When monocalcium aluminate in P2_1/m is calculated with r²SCAN, the high-frequency dielectric constant ε∞ (r2SCAN) is 3.08.
We ran r²SCAN on BeB2O4 in P2_1/c and found that its high-frequency dielectric constant ε∞ (r2SCAN) is 2.93.
We ran r²SCAN on CdO2 in P42/mnm and found that its high-frequency dielectric constant ε∞ (r2SCAN) is 4.16.
We ran r²SCAN on GaSiAsSe in P-6m2 and found that its high-frequency dielectric constant ε∞ (r2SCAN) is 8.73.
We ran r²SCAN on Ba2MoO5 in P4mm and found that its high-frequency dielectric constant ε∞ (r2SCAN) is 3.75.
We ran r²SCAN on lithium metavanadate in R3c and found that its high-frequency dielectric constant ε∞ (r2SCAN) is 5.54.
When Cu2CdSiTeSe3 in Cm is calculated with r²SCAN, the high-frequency dielectric constant ε∞ (r2SCAN) is 9.11.
When GaHf2TaO8 in I-42m is calculated with r²SCAN, the high-frequency dielectric constant ε∞ (r2SCAN) is 4.91.